DFT-LDA predicts that SrCd2Pt (space group Cmcm) (remark: doubtful: it includes the strain energy of another functional's geometry) has a formation energy per atom of -0.53 eV atom⁻¹. SOGGA predicts that thortveitite-type magnesium diarsenate (remark: doubtful: it includes the strain energy of another functional's geometry) has a formation energy per atom of -1.88 eV atom⁻¹. r2SCAN+rVV10 predicts that Hf3ZrS6Se2 (space group C2/m, monoclinic) has a formation energy per atom of -1.80 eV atom⁻¹. GGA-PBEsol predicts that MnNi2Al5 (space group I4/mmm) has a formation energy per atom of -0.42 eV atom⁻¹. PET-OMat-S (machine-learned potential) gives ZrTiFe2Ir2In2 (space group P-4m2, tetragonal) a formation energy per atom of -0.34 eV atom⁻¹. WC predicts that Mg5In (space group Amm2, orthorhombic) (remark: doubtful: it includes the strain energy of another functional's geometry) has a formation energy per atom of -0.04 eV atom⁻¹. GGA-PBEsol predicts that Li3MgRu4Zn4 (space group Cm, monoclinic) has a formation energy per atom of 0.06 eV atom⁻¹. GGA-PBEsol gives TiWNi2Si4 (space group P2/m, monoclinic) a formation energy per atom of -0.42 eV atom⁻¹.